Simulation summary

According to PBE+D3(BJ), molybdenum nitride (MoN) (space group I4/mmm, tetragonal) has an a of 2.841 Å, a c of 11.35 Å, a crystallographic density Dx of 7.972 g/cm3 and a mean nearest-neighbour distance of 2.075 Å. Experiment gives MoN (hexagonal) a density of 9.18 g/cm³ (theoretical (full) density). According to PBE, the Nb-Fe-Zn compound Nb6Fe8Zn15 (space group Fm-3m, cubic) has an a of 11.94 Å. At the PBE+D3(BJ) level, ordered In0.5Ga0.5S0.5Se0.5 (space group Pm, monoclinic) (uniaxially strained by +1.5% along [100]) shows an a of 6.709 Å, a b of 3.805 Å, a c of 15.98 Å, a crystallographic density Dx of 4.812 g/cm3, a mean nearest-neighbour distance of 2.491 Å and a shortest Se–X distance (X in the first shell) of 2.492 Å. According to PBE, zirconium iron silicide (ZrFe6Si6) (space group P6/mmm, hexagonal) (remark: doubtful) has an a of 4.898 Å, a c of 7.799 Å, a crystallographic density Dx of 6.096 g/cm3 and a mean nearest-neighbour distance of 2.426 Å. At the PBE level, ordered Zr0.5Ti0.5Si (space group P21/m, monoclinic) (+1.6% isotropic strain within the (001) plane) shows an a of 5.265 Å, a b of 3.783 Å, a c of 6.724 Å, a crystallographic density Dx of 4.843 g/cm3, a mean nearest-neighbour distance of 2.575 Å and a shortest Si–X distance (X in the first shell) of 2.457 Å. According to PBE, HfSi3O8 (space group C2, monoclinic) (uniaxially strained by -1.6% along [001]) has an a of 7.541 Å, a b of 7.689 Å, a c of 7.482 Å, a crystallographic density Dx of 2.991 g/cm3, a mean nearest-neighbour distance of 1.653 Å and a shortest Hf–X distance (X in the first shell) of 1.938 Å. According to rev-vdW-DF2, lead cadmium tin telluride (PbCdSnTe4) (space group R3m, rhombohedral) has an a of 4.424 Å, a c of 38.96 Å, a crystallographic density Dx of 7.157 g/cm3, a mean nearest-neighbour distance of 3.063 Å, a shortest Pb–X distance (X in the first shell) of 3.205 Å and a longest Pb bond length in the first coordination shell of 3.230 Å. At the PBE+D3(BJ) level, AlB5N6 (space group R32) (-1% biaxial strain in the (0001) plane) shows an a of 4.481 Å, a c of 19.35 Å, a crystallographic density Dx of 2.443 g/cm3, a mean nearest-neighbour distance of 1.472 Å, a shortest Al–X distance (X in the first shell) of 1.713 Å and a longest Al bond length in the first coordination shell of 1.713 Å. According to PBE, rock-salt YAs (space group Fm-3m) (at 3 GPa) has an a of 5.751 Å, a crystallographic density Dx of 5.722 g/cm3, a mean nearest-neighbour distance of 2.875 Å, a shortest As–X distance (X in the first shell) of 2.875 Å, a longest As bond length in the first coordination shell of 2.875 Å and a relative volume change of -3.577 %. In experiments on YAs (NaCl type, Fm-3m) at ambient pressure, a = 5.786 Å. In experiments on YAs (cubic, Fm-3m) at ambient pressure, the density is 5.59 g/cm³. According to PBEsol, ScInN2 (space group C2/m) (-1.6% biaxial strain in the (001) plane) has an a of 20.88 Å, a b of 3.176 Å, a c of 5.657 Å, a crystallographic density Dx of 6.683 g/cm3, a mean nearest-neighbour distance of 2.238 Å and a shortest Sc–X distance (X in the first shell) of 2.197 Å. According to PBE+D3(BJ), Mo3SnS8 (space group Imm2) has an a of 3.227 Å, a b of 23.83 Å, a c of 5.797 Å, a crystallographic density Dx of 4.940 g/cm3, a mean nearest-neighbour distance of 2.426 Å and a shortest S–X distance (X in the first shell) of 2.404 Å. According to PBE, ordered In0.25Ga0.75Sb (space group P-43m, cubic) (-1.5% isotropic strain within the (111) plane) has an a of 6.268 Å, a crystallographic density Dx of 5.472 g/cm3, a mean nearest-neighbour distance of 2.695 Å, a shortest In–X distance (X in the first shell) of 2.796 Å, a longest In bond length in the first coordination shell of 2.811 Å and a relative change in the (111) interplanar spacing of 0.808 %. At the PBEsol level, Ba2Mn3As2O2 (space group I-4m2, tetragonal) (uniaxially strained by -1% along [110]) shows an a of 4.030 Å, a c of 19.96 Å, a crystallographic density Dx of 6.365 g/cm3, a mean nearest-neighbour distance of 2.368 Å, a shortest Ba–X distance (X in the first shell) of 2.723 Å and a longest Ba bond length in the first coordination shell of 2.732 Å. According to PBEsol, Y6ScInN8 (space group R-3m) (-2% biaxial strain in the (10-10) plane) has an a of 3.408 Å, a c of 64.43 Å, a crystallographic density Dx of 6.292 g/cm3, a mean nearest-neighbour distance of 2.345 Å, a shortest Y–X distance (X in the first shell) of 2.342 Å and a longest Y bond length in the first coordination shell of 2.428 Å. At the PBEsol level, the Fe-Co-Ni compound FeCoNi (space group Imm2, orthorhombic) (uniaxially strained by +1% along [010]) shows an a of 2.434 Å, a b of 3.550 Å, a c of 7.431 Å, a crystallographic density Dx of 8.971 g/cm3, a mean nearest-neighbour distance of 2.434 Å and a shortest Fe–X distance (X in the first shell) of 2.434 Å. At the PBE level, Ba2Co4P3As (space group Amm2) shows an a of 5.418 Å, a b of 5.409 Å and a c of 12.55 Å.